Task: estimate the OFR2 result for AlAuBaGe2 [I4mm, tetragonal].
Answer: density of states N(E) averaged over approximately EF ± 0.2 eV 0.344 states/eV per atom

Task: estimate the HISS result for Pb2HgICl3 [Cm, monoclinic].
Answer: hole effective mass mh* harmonically averaged over directions 0.763 mₑ and highest Gamma-point phonon wavenumber of the calculated cell 188.9 cm⁻¹

Q: What does HSE give for Al3Cu2NiY3 [P-62m, hexagonal] (remark: doubtful: it includes the strain energy of another functional's geometry)?
A: The E_f is -0.55 eV/atom.

Q: What does vdW-DF3-opt2 give for AlY3N [Pm-3m, cubic]?
A: The V/N is 21.3 Å³/atom.

Task: estimate the HSE result for LuCaNaH6 [P-6, hexagonal] (under an applied pressure of 10 GPa).
Answer: min. optical phonon freq. at Γ (imag. as negative) 86.19 cm⁻¹

Task: estimate the r2SCANh result for Mg3BeTe2S2 [Cm, monoclinic].
Answer: computed band-gap energy 2.66 eV

Q: What does LDA give for WMoTaC3 [P-6] (remark: doubtful: it includes the strain energy of another functional's geometry)?
A: The E_f is -0.22 eV/atom.

Q: What does r2SCAN+D3(BJ) give for VClBr3 [Pmn21] (at 4 GPa)?
A: The max. atomic spin moment ms is 0.978 μ_B.

Q: What does BEEF-vdW give for hexagonal MnCoGe [P63/mmc]?
A: The magnetization M is 1.10 μB per atom.
Measurements on it find a saturation moment per atom of 0.9 μB (Ni2In type).

Q: What does r²SCAN give for Ga3N2As [Imm2, orthorhombic]?
A: The computed band-gap energy is 0.00 eV.

Task: estimate the r²SCAN result for KNa2TlBr3Cl [Pm].
Answer: E_f -1.76 eV/atom

Q: What does MS-B86bl give for RhIrBa [Imma, orthorhombic]?
A: The E_f is 0.00 eV/atom.

Q: What does r²SCAN give for ScAsO4 [P21/c, monoclinic]?
A: The bulk modulus B is 207 GPa.

Task: estimate the SevenNet-l3i5 (machine-learned potential) result for Mg3Ti2 [R-3m].
Answer: E_f 0.05 eV/atom

Q: What does SevenNet-0 (machine-learned potential) give for AlNiFeTa [I-4m2, tetragonal]?
A: The V/N is 13.2 Å³/atom.

Task: estimate the r2SCAN-L result for cubic ZrCaF6.
Answer: V/N 19.3 Å³/atom

Q: What does GGA-PBEsol give for Ag4AuSn [C2] (-3.6% uniaxial strain along [001])?
A: The density of states N(E) averaged over approximately EF ± 0.2 eV is 0.268 states/eV per atom and the uniaxial stress σ (positive in tension) is -3.264 GPa.

Task: estimate the GGA-PBEsol result for Al4C2SSe [I-4, tetragonal].
Answer: CBM effective mass 0.31 mₑ

Task: estimate the r2SCAN+rVV10 result for Hf2S3 [R-3m, rhombohedral].
Answer: V/N 20.1 Å³/atom

Q: What does PET-MAD-S 1.6 (machine-learned potential) give for In4ScN5 [I-4m2, tetragonal]?
A: The V/N is 15.4 Å³/atom.

Q: What does GGA-PBEsol give for AlGa3P4 [Cm, monoclinic]?
A: The V/N is 20.4 Å³/atom.

Q: What does LDA give for Be4CdS2Se3 [R3m, rhombohedral]?
A: The V/N is 17.3 Å³/atom.

Task: estimate the GGA-PBEsol result for Li2RaGeSe4 [I-42m] (+1.6% biaxial strain in the (001) plane).
Answer: V/N 26.4 Å³/atom

Task: estimate the r²SCAN result for InZnMg2 [Cmmm, orthorhombic].
Answer: average electron speed at the Fermi level 11.23 10⁵ m/s, direction-averaged ωp 8.806 eV and directionally averaged resistivity–mean free path product 8.696 10⁻¹⁶ Ω m²

Q: What does r²SCAN give for Hg4CaS3Te2 [R3m, rhombohedral]?
A: The V/N is 30.8 Å³/atom.

Q: What does GGA-PBEsol give for spinel Al2CdO4 [Fd-3m, cubic] ([110], [001] shear strain component = +4.5%)?
A: The strain energy is 6.673 meV/atom and the σ_shear is 4.531 GPa.

Q: What does r²SCAN give for chalcopyrite ZnGeAs2 [I-42d, tetragonal] ((001) plane strained biaxially by +3.6%)?
A: The strain energy is 18.87 meV/atom and the mean in-plane normal stress in the tension-positive convention is 3.546 GPa.

Q: What does LDA give for SiSn [Iba2, orthorhombic]?
A: The density of states N(E) averaged over approximately EF ± 0.2 eV is 0.198 states/eV per atom.

Q: What does MACE-MPA-0 (machine-learned potential) give for Y2Ga3Al3 [Pmmm]?
A: The V/N is 19.4 Å³/atom.

Task: estimate the MS1 result for Hg3Cd3Se2Te3S [Cm, monoclinic] (remark: doubtful: it includes the strain energy of another functional's geometry).
Answer: E_f -0.36 eV/atom

Q: What does r²SCAN give for HfCdO3 [Cmcm, orthorhombic]?
A: The average electronic part of the relative permittivity is 4.717 and the zero-frequency electronic refractive index (directional average) is 2.172.

Q: What does LDA give for Al2CuCo3 [P4mm, tetragonal]?
A: The magnetization M is 0.38 μB per atom.